Computed values

Task: estimate the HSE06 result for TiMo₂NbC₄ (No. 12) (remark: doubtful: it includes the strain energy of another functional's geometry).
Answer: formation energy -0.42 eV/atom

Q: What does AK13 give for a substitutional O impurity at the P site (site 3 of 3) in Al₃NP₂ (No. 115) (1 out of 16) (remark: doubtful)?
A: The net spin moment of the cell is 0.144 μB and the largest spin moment on one atom is 0.010 μB.

Task: estimate the PBEsol+DMFT result for a neutral missing Ir atom in Fe₆IrGa (No. 166) (32-site supercell).
Answer: largest lasting moment of a d shell in the paramagnet 2.338 μB and largest instantaneous moment of a d shell 2.655 μB

Task: estimate the WC result for the NaFeGe₂O₆ pyroxene(001) surface (7.9 Å thick) (remark: not the ground state).
Answer: largest spin moment on one atom 3.961 μB

Q: What does r2SCAN+rVV10+SOC give for a substitutional Cl impurity at the S site (site 2 of 2) in Y₈C₃NS₄ (No. 166) (1 out of 8)?
A: The density of states within about 0.4 eV of the Fermi level is 0.183 states/eV per atom.

Task: estimate the r2SCAN result for the (0001) surface of Co (R-3m) (22.6 Å film).
Answer: magnetic moment 1.85 μB/atom

Task: estimate the PBEsol result for the RuNi₅(010) surface (No. 59) (15.0 Å thick).
Answer: density of states within about 0.2 eV of the Fermi level 1.755 states/eV per atom, spin polarisation near the Fermi level -9.40 % and largest spin moment on one atom 0.475 μB

Q: What does r2SCAN give for a neutral missing Rb atom in Rb₂NaMnH₆ (No. 164) (60-site supercell, all Δμ = 0 relative to the elemental phases)?
A: The formation energy is 1.34 eV.